Task: estimate the optB88-vdW//rev-vdW-DF2 result for the reaction Ir(acac)3* → Ir(acac)2* + acac* on Ir(111) precovered with 3.7 CO per nm² (1.61 nm² cell, acac: acetylacetonate) (remark: the same calculation in rev-vdW-DF2 missed its lab check on clean surfaces' barriers; DFT didn't follow the whole path).
Answer: ETS − EIS, with the adsorbed reactant as initial state 1.26 eV

Task: estimate the rev-vdW-DF2 result for the reaction CH2CHCH* → CHCHCH* + H* on Rh(100) (remark: this method missed its lab check).
Answer: ETS − EIS, with the adsorbed reactant as initial state 0.26 eV